Calculated properties

According to PET-OMat-S (machine-learned potential), La2PdNiBi2 (P-6m2) has a shear modulus (Hill average) of 21.94 GPa, a Young's modulus (Hill average) of 59.48 GPa, an elastic constant C11 of 115.0 GPa, an elastic constant C12 of 87.01 GPa, an elastic constant C13 of 44.76 GPa and an elastic constant C33 of 74.17 GPa.